DFT results

1. CF bound to hydroxylated α-Al2O3(0001), areal density of bridging OH 15.3/nm², coverage 0.73 per nm², intact: ωB97M-V//r2SCAN+rVV10 (remark: not checked against measurements) adsorption energy E_ads (negative = exothermic) -0.80 eV